Simulation summary

Ga3AlN4 [Cm], Cm-type order, 29% pairs of dissimilar atoms | GFN1-xTB (tight binding) | average volume per atom 13 A^3/atom
CrVO4-type FeVO4 | PBEsol | magnetization M 0.8 μB per atom
NaCl, constrained to the AgCl lattice | revPBE | G_H 14.51 GPa | Hill Young's modulus E_H 36.54 GPa | elastic stiffness constant C11 50.12 GPa | elastic stiffness constant C12 12.87 GPa | elastic stiffness constant C44 12.27 GPa; vs experimental value: unstrained NaCl (Fm-3m): shear modulus = 14.7 GPa (polycrystal, 98% dense); unstrained NaCl (NaCl type, Fm-3m): C12 = 12.88 GPa (single crystal, 300 K); unstrained NaCl (cubic, Fm-3m): C44 = 12.8 GPa (single crystal, 298 K, adiabatic); unstrained NaCl (rock salt, Fm-3m): Young's modulus = 40 GPa, C11 = 49 GPa
CdHgS2 [P3m1], (0001)-plane biaxial strain: +1.5% | LDA (remark: without LO-TO splitting) | highest Γ-point phonon frequency 303 cm^-1